DFT results

We ran PET-OMat-S (machine-learned potential) on Ni₅Fe₃ (Amm2) and found that its bulk modulus is 241 GPa.
When Ti₃CN₂ (Cmmm) is calculated with PET-MAD-S 1.6 (machine-learned potential), the volume is 9.8 Å³/atom.
We ran DFT-PBEsol on MgCu2-type Pt₂Sr and found that its density of states within about 0.4 eV of the Fermi level is 0.562 states/eV per atom.
When neutral v_{O} (site 2 of 3) in Ti₃NbO₈ (Cmmm) (24 atoms per supercell) is calculated with GFN1-xTB (tight binding), the density of states within about 0.4 eV of the Fermi level is 0.787 states/eV per atom.
We ran DFT-HSE06 on WMoV₄O₁₆ (C2) (remark: doubtful: it includes the strain energy of another functional's geometry) and found that its energy of mixing from V2WO8 and V2MoO8 in the Cmm2 structure is 1.154 meV/atom.
We ran rSCAN on Ga₂InP₃ (Cm) (remark: doubtful: it includes the strain energy of another functional's geometry) and found that its formation energy is -0.45 eV/atom.
When RuVO₄ (P2₁/c) is calculated with DFT (LDA), the formation energy is -1.96 eV/atom.
We ran PET-OMat-S (machine-learned potential) on ordered WGe₀.₇₅Si₁.₂₅ (Amm2) and found that its shear modulus (Hill average) is 142.9 GPa, its Young's modulus (Hill average) is 344.8 GPa and its Poisson's ratio (Hill average) is 0.207.
We ran DFT-PBEsol on ZnHgMgS₃(112̄0) (P3m1) (thickness t = 7.9 Å) and found that its theoretical band gap is 1.86 eV.
When In₃PAs₂(112̄0) (P3m1) (thickness t = 6.4 Å) is calculated with DFT-PBEsol, the mean distance to the nearest neighbour is 2.578 Å, the distance between the film's outermost nuclei is 4.837 Å and the shortest distance between two atoms is 2.513 Å.
We ran DFT-PBEsol on the (11-20) surface of Li2AuAlAs2 (R3m) (4.3 Å film) and found that its electron affinity is 2.85 eV.
We ran DFT-PBE on neutral Hᵢ in W (32 atoms per supercell) and found that its largest shift of a host atom is 0.065 Å.
We ran PET-MAD-S 1.6 (machine-learned potential) on Ga₂In₃AsSb₄ (Cm) and found that its shear modulus (Hill average) is 24.63 GPa, its Young's modulus (Hill average) is 62.72 GPa and its highest zone-centre vibration of the computed cell is 220.0 cm⁻¹.
When HfTa4NbN6 (Cm) is calculated with SevenNet-0 (machine-learned potential), the shear modulus (Hill average) is 107.6 GPa, the Young's modulus (Hill average) is 289.9 GPa and the highest zone-centre vibration of the computed cell is 631.1 cm⁻¹.
We ran HSEsol on the (110) surface of Mg3ZnO4 (P4/mmm) (4.2 Å film) and found that its theoretical smallest direct gap is 4.348 eV.
We ran DFT (LDA) on Ge₅SSe₂Te₂(010) (Cm) (thickness t = 8.0 Å) and found that its ionization energy is 4.93 eV.
We ran DFT-PBE on the (10-11) surface of alpha-Al2O3 (R-3c) (9.9 Å film) and found that its mean distance to the nearest neighbour is 1.807 Å, its distance between the film's outermost nuclei is 9.750 Å and its shortest distance between two atoms is 1.720 Å.
When N_{S} (site 4 of 4) in Mo₃NbS₈ (Imm2) (3.12% N-doped) is calculated with PBE+D3(BJ), the lattice constant a is 3.186 Å, the lattice constant b is 23.90 Å, the lattice constant c is 5.521 Å, the mean distance from the doped site to its 3 nearest neighbours is 2.002 Å and the change in volume per atom is -0.173 %.
We ran DFT-PBEsol on AgPtMg₂ (P4/mmm) and found that its volume is 16.5 Å³/atom.
When neutral v_{Te} in ordered AlTe₀.₅Se₀.₅ (R3m) (28-atom simulation cell, with respect to the elemental phases) is calculated with PET-OMAD-S+D3(BJ) (machine-learned potential), the formation energy is 1.76 eV.
We ran SevenNet-l3i5 (machine-learned potential) on Mg_{Sc} in Fe₂Sc (Fd3̄m) (1 out of 8) and found that its substitution energy is 0.75 eV.
When L12 Al₃Ti is calculated with MACE-MPA-0 (machine-learned potential), the volume is 15.5 Å³/atom.
We ran MACE-MPA-0 (machine-learned potential) on NiCoSi₄ (C2/m) and found that its volume is 13.1 Å³/atom.
We ran DFT (LDA) on Al₃As₂Sb (I4̄m2) (remark: doubtful) and found that its mean electron effective mass is 0.35 m_e.